{"compound": "ordered Sn₀.₁Ge₀.₉", "space_group": "Imm2, no. 44", "system": "[001] axis strained uniaxially by -0.8%", "method": "GFN1-xTB (tight binding)", "volume [Å3/atom]": 24.9}
{"compound": "InGa₂P₂As", "space_group": "Imm2, no. 44", "system": "[100] axis strained uniaxially by +1.2%", "method": "GLLB-SC", "calculated band gap Eg [eV]": 1.50}